First-principles data

| formula | space group | system | method | remark | surface energy [J/m2] |
|---|---|---|---|---|---|
| La4Br5Cl(010) surface | #12 | 8.0 Å thick film | WC | doubtful: it includes the strain energy of another functional's geometry | 0.58 |